Simulation summary

Within r2SCAN+rVV10, initially bare Al(100), after adsorbing 0.8 O per nm² (1.27 nm² cell) (remark: a rebuilt layer, which a real surface needn't reach) is found to have a mean Bader charge before the modification (surface Al bonded to 1 O of the added atoms) of 0.00 e, a mean Bader charge after the modification (surface Al bonded to 1 O of the added atoms) of 0.71 e, a mean length of the intact back bonds to Al before the modification (surface Al bonded to 1 O of the added atoms) of 2.836 Å and a mean length of the intact back bonds to Al after the modification (surface Al bonded to 1 O of the added atoms) of 2.915 Å. The initial uptake of dichlorobis(cyclopentadienyl)hafnium after the inhibitor bis(dimethylamino)dimethylsilane (100 Pa; a full layer wherever it stays) on clean Cu(111) vs. amorphous HfO2 with 6.7 OH/nm² (precursor partial pressure 10 Pa) was studied in transition-state theory on optB88-vdW//r2SCAN+rVV10 (no better than guessing on published processes) (remark: r2SCAN+rVV10 missed its lab check on sticking probabilities; first steps on ideal surfaces, not a film's selectivity; one patch of a glass that a learned potential made; the limits are for a further step that takes 1 s or no time; this approach missed its lab check on selectivity; uptake on Cu(111) may be too high; uptake on HfO2 is rough), where its lower limit of log10 of the uptake rate on Cu(111) over that on HfO2 (150 °C) equals 5.6, its lower limit of log10 of the uptake rate on Cu(111) over that on HfO2 (250 °C) equals 1.8, its lower limit of log10 of the uptake rate on Cu(111) over that on HfO2 (350 °C) equals 1.0, its upper limit of log10 of the uptake rate on Cu(111) over that on HfO2 (150 °C) equals 12.9, its upper limit of log10 of the uptake rate on Cu(111) over that on HfO2 (250 °C) equals 9.9 and its upper limit of log10 of the uptake rate on Cu(111) over that on HfO2 (350 °C) equals 8.0. CoCp2 adsorbed on bare cubic TaN(100), distorted (adsorbed without dissociation, 0.65/nm²) was studied in r2SCAN+rVV10 (remark: this method missed its lab check; the program warned about an electronic state; partly dissociated, with a bond stretched by over 18%; the thin slab distorts; the surface is metastable, as it has a lower form), where its adsorption energy (negative if bound) equals -2.11 eV. A surface Al atom (bonded to 3 O, and to S of the adsorbate; 0.2 Å below the adsorbate-free surface's top heavy atom) beside intact adsorbed H2S on clean amorphous Al2O3 surface (θ = 0.90 nm⁻²) was studied in PBEsol ΔSCF on r2SCAN+rVV10 geometries (remark: its lab check passed, but had no case like this; one small patch, and a learned potential made the glass; its calibration, in a metal, may not carry over; at best metastable, as a reacted form is lower), where its core-level Al 2p3/2 binding energy (from the vacuum level of the adsorbate-free surface, calibrated to one measured line) equals 79.29 eV. Within harmonic transition-state theory on RPBE//rev-vdW-DF2, the conversion of adsorbed MoF5 and adsorbed SiH3 into adsorbed MoF4 and adsorbed SiH3F on Si-terminated Mo3Si(110) (remark: a bond is so stretched that an adsorbate may be little more than its pieces) is found to have a log10 of the backward rate constant in s⁻¹ (300 °C, per site at unit coverages) of -3.4. the reaction CH2C(C)CH* → CH2CC* + CH* on Al-terminated RuAl(100) precovered with 1.9 tmm per nm² (1.07 nm² cell, tmm: trimethylenemethane) was studied in RPBE//rev-vdW-DF2 (remark: not checked against measurements), where its reaction energy (each species adsorbed separately) equals 0.23 eV. the aqueous conversion of [WO2(C2H4NO2)(C2H5NO2)(OH)] (distorted octahedral, singlet, ligand bound by 1 amine N and 2 carboxyl O, protonated at amine N) to [WO2(C2H4NO2)(C2H5NO2)(OH)(H2O)] (octahedral, singlet, ligand bound by 2 carboxyl O, protonated at amine N) (balanced by liquid water; ligand, in any protonation state: glycinate) was studied in PBE0-D3(BJ)/SMD//B3LYP-D4 with no outer waters (remark: not checked against measurements), where its standard Gibbs energy change at 25 °C equals 31.8 kJ/mol. Within r²SCAN, F on O's site in amorphous In-Ga-Zn oxide (In:Ga:Zn = 2:1:2) (mean over sites, Fermi level at the conduction band minimum, against ½F2 and ½O2) (remark: a learned potential made the glass; not checked against measurements; some sites trap no further electrons; some of its traps are shallow in r2SCAN, and may ionise in a larger cell) is found to have a formation energy (charge -1) of 1.00 eV. loss of F⁻ from gaseous PF3⁻ to give PF2 was studied in ωB97M-V//ωB97X-D3(BJ) (remark: not checked against measurements; the ion is at best metastable), where its dissociation energy at 0 K equals 1.96 eV. the gas-phase reaction Mo((CH3)3CN)2Cl2 → Mo(CH3C(CH3)N)((CH3)3CN)Cl2 + CH3 was studied in ωB97M(2)//PBE0-D3(BJ) (remark: not checked against measurements), where its reaction enthalpy at 298 K equals 284.5 kJ/mol. Within B2GP-PLYP-D3(BJ)//ωB97X-D3(BJ), gaseous MoClBr3⁻ (quartet, anion of: tribromochloromolybdenum) (remark: the doublet is spin-contaminated, so the true gap may differ much) is found to have an electronic energy of the doublet relative to the quartet of 0.48 eV. Within scalar-relativistic Hartree-Fock, a pair of neutral C and Xe atoms in vacuum (different orbitals for different spins, lowest state found) (remark: unlike r2SCAN's) is found to have a net number of unpaired spins (0.35 Å apart) of 2 and a net number of unpaired spins (0.6 Å apart) of 2.